Within HISS, the neutral point defect V$_{S}$ (site 1 of 3) in Pd$_{2}$SeS$_{3}$ in P2$_{1}$ (calculated in a cell of 24 atoms) is found to have a calculated largest E$_{g}$ near the Fermi energy of 1.175 eV and a calculated HOMO-LUMO gap of 1.175 eV.

Within HSE06 hybrid DFT, CaIn$_{2}$Ge$_{2}$ in P$\bar{3}$m1 is found to have a density of states within about 0.4 eV of the Fermi energy of 0.092 states/eV per atom.

Within r2SCAN meta-GGA, the point defect Cu$_{Ag}$ in Ag$_{2}$ZnIn in I4/mmm (1-in-16 replacement) is found to have a substitution energy E$_{sub}$ of 0.19 eV.

The neutral point defect V$_{O}$ (site 7 of 8) in SiO$_{2}$ in P1 (Si-rich case, periodic cell with 24 atoms) was studied in HSE06 hybrid DFT (remark: doubtful: it includes the strain energy of another functional's geometry), where its formation energy equals 1.61 eV.

Within PET-MAD-S 1.6 (machine-learned potential), P substituting for C (next to 1 Nb and 3 Ta) in Ta2NbSiC4 in P3m1 (1 in 16) is found to have a substitution energy E$_{sub}$ of 1.20 eV.

YBO$_{2}$Se in Cmc2$_{1}$ was studied in DFT (PBEsol), where its θ$_{D}$ from elastic constants equals 278.0 K.

The point defect K$_{La}$ in LiLa$_{2}$FeO$_{6}$ in R$\bar{3}$ (1-in-8 replacement) was studied in r2SCAN meta-GGA (remark: not the ground state), where its cell parameter a equals 5.444 angstrom, its c-axis lattice parameter equals 13.13 angstrom, its average distance from the dopant site to its 9 nearest neighbors equals 2.754 angstrom and its lattice volume change on a per-atom basis equals 0.202 %.

Within r2SCAN meta-GGA, the neutral point defect V$_{Ga}$ (4-fold site) in ZnGa$_{2}$O$_{4}$ in Imma (28-atom cell, chemical potentials of the pure elements) is found to have a formation energy of 8.88 eV.